First-principles data

crystal	case	method	remark	result
bare Ru(0001)	reaction C11H19O2* + H2 → Hthd + H* at a full inhibitor layer of 2,2,6,6-tetramethyl-3,5-heptanedione (enol) (bound by Hthd → C11H19O2* + ½ H2; 1.9 per nm²), 1.57 nm² cell	rev-vdW-DF2//r2SCAN+rVV10	r2SCAN+rVV10 missed its lab check on layers' densities and losses; a barrierless path may exist	activation barrier relative to the adsorbed state 0.52 eV; apparent activation energy relative to the separated reactants 0.04 eV; largest barrier from any local minimum along the path 0.74 eV
amorphous MoO3 with 4.1 OH per nm² (a model of molybdenum's native oxide), carrying the product of Ru(PhEt)(Et-chd) → Ru(PhEt)* + Et-chd	reaction Ru(PhEt)* + H2 → RuH(PhEt)* + H* (with that H on an atom that held the fragment), 1.46 nm² periodic slab model	HSE06-D3(BJ)//r2SCAN+rVV10	not checked against measurements; a lower path may exist; a structure isn't fully relaxed; from a constrained structure, not a true saddle; includes a rearrangement of the surface; its electronic state is in doubt; one patch of a glass that a learned potential made; the precursor's own reaction is doubtful	activation barrier relative to the adsorbed state 1.08 eV
TiN(111), with a full layer of NH in the places of the next N	reaction N-H* + HfCp(NMe2)3 → N-Hf(C5H5)(NMe2)2* + HNMe2 (HfCp(NMe2)3 = (cyclopentadienyl)tris(dimethylamido)hafnium), 0.93 nm² cell	RPBE//r2SCAN+rVV10	r2SCAN+rVV10 missed its lab check on barriers; a higher saddle may lie on the way; crowded by its periodic images; the saddle covers only part of the step	activation barrier relative to the adsorbed state 2.86 eV; apparent activation energy relative to the separated reactants 3.55 eV
clean W(110)	reaction Mo(NMe2)4 → C8H23MoN4* + H* (by C-H scission; Mo(NMe2)4 = tetrakis(dimethylamido)molybdenum) at a full inhibitor layer of aniline (bound by aniline → C6H6N* + ½ H2; 2.7 per nm²), less one molecule per cell,, 1.48 nm² periodic slab model	r2SCAN+rVV10	not checked against measurements; an unconfirmed saddle; its electronic state is in doubt	activation barrier relative to the adsorbed state 0.58 eV
clean Cu(111)	reaction Rh(acac)3 → Rh(acac)2* + acac* (Rh(acac)3 = tris(acetylacetonato)rhodium), 1.48 nm² periodic slab model	optB88-vdW//r2SCAN+rVV10	r2SCAN+rVV10 missed its lab check on barriers; a lower, reacted state exists	activation barrier relative to the adsorbed state 1.01 eV
(0001) surface of β-Si₃N₄ bearing 6.0 Si-H bonds and 6.0 NH groups per square nanometer	reaction N-H* + Hf(NMe2)4 → N-Hf(NMe2)3* + HNMe2 (Hf(NMe2)4 = tetrakis(dimethylamido)hafnium), 1.50 nm² periodic slab model	HSE06-D3(BJ)//r2SCAN+rVV10	r2SCAN+rVV10 missed its lab check on barriers	activation barrier relative to the adsorbed state 0.92 eV; apparent activation energy relative to the separated reactants -0.07 eV
non-crystalline HfO₂ with 6.7 surface OH groups per square nanometer	reaction O-H* + Si3H8 → O-SiH(SiH3)2* + H2, 1.19 nm² periodic slab model	HSE06-D3(BJ)//r2SCAN+rVV10	r2SCAN+rVV10 missed its lab check on barriers; one patch of a glass that a learned potential made	activation barrier relative to the adsorbed state 1.12 eV; apparent activation energy relative to the separated reactants 0.08 eV
hydroxylated rutile SnO₂(110), with 4.7 terminal OH and 4.7 bridging OH per nm²	reaction Ru(dmbd)(CO)3 → Ru(dmbd)(CO)2* + CO (Ru(dmbd)(CO)3 = tricarbonyl(2,3-dimethylbutadiene)ruthenium), 1.29 nm² periodic slab model	optB88-vdW//r2SCAN+rVV10	r2SCAN+rVV10 missed its lab check on barriers; sensitive to the slab's thickness	activation barrier relative to the adsorbed state 1.21 eV; apparent activation energy relative to the separated reactants 0.43 eV
clean Mo(110)	reaction C5H15N2Si* → CH3* + C4H12N2Si* at a full inhibitor layer of tris(dimethylamino)(methyl)silane (bound by SiMe(NMe2)3 → SiC5H15N2* + C2H6N*; 1.3 per nm²), 1.54 nm² periodic slab model	r2SCAN+rVV10	this method missed its lab check on layers' densities and losses; a higher saddle may lie on the way	E_a 0.88 eV
bare Pt(111)	reaction C4H10O3P* → C4H9O3P + H* at a full inhibitor layer of butylphosphonic acid (bound by BuPO3H2 → PC4H10O3* + ½ H2; 4.8 per nm²), 1.67 nm² cell	optB88-vdW//r2SCAN+rVV10	r2SCAN+rVV10 missed its lab check on layers' densities and losses; the reference surface relaxed to a lower form	E_a 0.89 eV; energy change of reaction, with the products still adsorbed 0.62 eV
clean Co(0001)	reaction Ru(EtCp)(dmpd) → C14H19Ru* + H* (by C-H scission; Ru(EtCp)(dmpd) = (2,4-dimethylpentadienyl)(ethylcyclopentadienyl)ruthenium), 0.84 nm² periodic slab model	RPBE//r2SCAN+rVV10	r2SCAN+rVV10 missed its lab check on barriers; a lower, reacted state exists; crowded by its periodic images; the saddle may be that of another motion	activation barrier relative to the adsorbed state 1.41 eV
Si₀.₅Ge₀.₅(100)-2×1 surface with one hydrogen atom bonded to each end of every dimer	reaction Si-H* + B2H6 → Si-B2H5* + H2, 1.22 nm² periodic slab model	rev-vdW-DF2//r2SCAN+rVV10	r2SCAN+rVV10 missed its lab check on barriers; an approximate top, which may be no true saddle; one random arrangement of the alloy	activation barrier relative to the adsorbed state 1.62 eV; apparent activation energy relative to the separated reactants 1.41 eV
bare NiSi(010) surface, indexed in Pnma with b as the shortest axis	reaction Ru(EtCp)2 → C14H17Ru* + H* (by C-H scission; Ru(EtCp)2 = bis(ethylcyclopentadienyl)ruthenium) at a full inhibitor layer of aniline (bound by aniline → C6H6N* + H*; 2.7 per nm²), less one molecule per cell,, 1.13 nm² periodic slab model	r2SCAN+rVV10	not checked against measurements; crowded by its periodic images; the slab has a lower form	activation barrier relative to the adsorbed state 1.39 eV
dried amorphous SiO₂ surface exposing strained Si sites (free OH density 1.4 nm⁻²)	reaction C6H6N* + H2 → aniline + H* at a full inhibitor layer of aniline (bound by aniline → C6H6N* + H*; 1.4 per nm²), 1.45 nm² periodic slab model	r2SCAN+rVV10	this method missed its lab check on layers' densities and losses; a higher saddle may lie on the way; a lower path may exist; one patch of a glass that a learned potential made; the slab has a lower form	activation barrier relative to the adsorbed state 2.35 eV; apparent activation energy relative to the separated reactants 2.28 eV
θ-TaN(0001) terminated by a full layer of NH at the next N sites	reaction N-H* + Ru(EtCp)2 → N-Ru(EtCp)* + EtCpH (Ru(EtCp)2 = bis(ethylcyclopentadienyl)ruthenium), 0.89 nm² periodic slab model	rev-vdW-DF2//r2SCAN+rVV10	r2SCAN+rVV10 missed its lab check on barriers; a structure isn't fully relaxed; crowded by its periodic images; its electronic state is in doubt	activation barrier relative to the adsorbed state 3.36 eV; apparent activation energy relative to the separated reactants 2.48 eV
bare (100) face of TiC	reaction Ru(dmbd)(CO)3 → C9H9O3Ru* + H* (by C-H scission; Ru(dmbd)(CO)3 = tricarbonyl(2,3-dimethylbutadiene)ruthenium), 1.21 nm² periodic slab model	optB88-vdW//r2SCAN+rVV10	r2SCAN+rVV10 missed its lab check on barriers	activation barrier relative to the adsorbed state 1.44 eV; apparent activation energy relative to the separated reactants -0.38 eV
Si(100) (2×1) reconstructed surface with every dimer atom capped by one H	reaction SnCl4 → SnCl3* + Cl*, 1.18 nm² periodic slab model	r2SCAN+rVV10	this method missed its lab check on barriers; an approximate top, which may be no true saddle	activation barrier relative to the adsorbed state 1.36 eV; apparent activation energy relative to the separated reactants 0.98 eV
wurtzite CoO(0001) with 5.7 bridging OH per nm² (a model of cobalt's native oxide), carrying the product of Ru(EtCp)2 → C14H17Ru* + H* (by C-H scission, and then H2O leaves to the gas, taking the surface's OH with it)	reaction Ru(EtCp)(C7H8)* + H2 → RuH(C7H8)* + EtCpH, 1.40 nm² periodic slab model	HSE06-D3(BJ)//r2SCAN+rVV10	not checked against measurements; a higher saddle may lie on the way; a lower path may exist; a spin crossing wasn't calculated; the precursor's own reaction is doubtful	activation barrier relative to the adsorbed state 2.34 eV; apparent activation energy relative to the separated reactants 2.23 eV
disordered RuO₂ layer on Ru(0001), with 3.8 OH per nm² (a model of ruthenium's native oxide)	reaction C4H12NSi* + H2 → C4H13NSi + H* at a full inhibitor layer of bis(dimethylamino)dimethylsilane (bound by SiMe2(NMe2)2 + H* → SiC4H12N* + C2H7N; 1.9 per nm²), 1.57 nm² periodic slab model	rev-vdW-DF2//r2SCAN+rVV10	r2SCAN+rVV10 missed its lab check on layers' densities and losses; its electronic state is in doubt; one patch of a glass that a learned potential made; the reference surface relaxed to a lower form	activation barrier relative to the adsorbed state 2.02 eV; apparent activation energy relative to the separated reactants 1.97 eV; reaction energy from the separated reactants to the adsorbed products 0.51 eV; ΔE_rxn (separated reactants → separated products) 2.29 eV; ΔE_rxn (separated reactants → separated products, surface annealed) 1.96 eV; ΔE_des (gaseous product) 1.79 eV
a-Al₂O₃ with 7.2 F/nm²	reaction Ru(dmbd)(CO)3 → Ru(dmbd)(CO)2* + CO (Ru(dmbd)(CO)3 = tricarbonyl(2,3-dimethylbutadiene)ruthenium), 1.11 nm² periodic slab model	ωB97M-V//r2SCAN+rVV10	r2SCAN+rVV10 missed its lab check on barriers; one patch of a glass that a learned potential made; the slab has a lower form	activation barrier relative to the adsorbed state 1.37 eV; apparent activation energy relative to the separated reactants 0.19 eV
non-crystalline InGaZnO₄ with 6.9 surface OH groups per square nanometer	reaction O-H* + Ru(PhEt)(Et-chd) → O-Ru(Et-chd)(PhEt·H)* (Ru(PhEt)(Et-chd) = (1-ethyl-1,4-cyclohexadiene)(ethylbenzene)ruthenium), 1.16 nm² periodic slab model	rev-vdW-DF2//r2SCAN+rVV10	r2SCAN+rVV10 missed its lab check on barriers; a higher saddle may lie on the way; a lower path may exist; an unconfirmed saddle; crowded by its periodic images; one patch of a glass that a learned potential made; the slab has a lower form	activation barrier relative to the adsorbed state 1.33 eV; apparent activation energy relative to the separated reactants 0.30 eV
AlN(0001), with NH2 on three in four of the top Al atoms and NH3 on the rest, carrying the product of Mo(MeCp)(CO)2(NO) → Mo(MeCp)(CO)(NO)* + CO	reaction Mo(MeCp)(CO)(NO)* + H2 → Mo(MeCp)(CO)(NO)(H2) (which leaves the surface), 1.00 nm² periodic slab model	optB88-vdW//r2SCAN+rVV10	not checked against measurements; the polar slab has an unscreened field	activation barrier relative to the adsorbed state 0.88 eV; apparent activation energy relative to the separated reactants 0.73 eV; reaction energy from the separated reactants to the adsorbed products 0.01 eV; ΔE_rxn (separated reactants → separated products) 0.73 eV; ΔE_des (gaseous product) 0.72 eV
a-TiO₂ (4.1 OH nm⁻²) bearing O-Ru(cymene)(chd·H)* from O-H* + Ru(cymene)(chd) → O-Ru(cymene)(chd·H)*	reaction Ru(cymene)(chd·H)* + H2 → Ru(chd·H)(H2)* + cymene (with the co-reactant's H-H bond parted), 1.46 nm² periodic slab model	HSE06-D3(BJ)//r2SCAN+rVV10	not checked against measurements; a lower path may exist; an approximate top, which may be no true saddle; one patch of a glass that a learned potential made	activation barrier relative to the adsorbed state 1.71 eV; apparent activation energy relative to the separated reactants 1.60 eV
amorphous WO3 with 4.1 OH per nm² (a model of tungsten's native oxide), carrying the product of O-H* + Mo(cht)(CO)3 → O-Mo(CO)3(cht·H)*	reaction Mo(CO)3(cht·H)* + H2 → MoH(CO)3* + cht·H2, 1.46 nm² cell	optB88-vdW//r2SCAN+rVV10	not checked against measurements; a higher saddle may lie on the way; one patch of a glass that a learned potential made; the precursor's own reaction is doubtful	activation barrier relative to the adsorbed state 1.29 eV; apparent activation energy relative to the separated reactants 1.16 eV
Ge(100) (2×1) reconstructed surface with every dimer atom capped by one H	reaction Ge-H* + PH2(tBu) → Ge-PH(tBu)* + H2 (PH2(tBu) = (tert-butyl)phosphine), 1.28 nm² periodic slab model	HSE06-D3(BJ)//r2SCAN+rVV10	r2SCAN+rVV10 missed its lab check on barriers	activation barrier relative to the adsorbed state 1.96 eV; apparent activation energy relative to the separated reactants 1.49 eV
bare TiSi₂ (C54) (001)	reaction Hf(NMe2)4 → Hf(NMe2)3* + NMe2* (Hf(NMe2)4 = tetrakis(dimethylamido)hafnium) at a full inhibitor layer of (dimethylamino)trimethylsilane (bound by SiMe3(NMe2) → SiC3H9* + C2H6N*; 1.3 per nm²), less one molecule per cell,, 1.57 nm² periodic slab model	r2SCAN+rVV10	not checked against measurements; the slab has a lower form	activation barrier relative to the adsorbed state 0.58 eV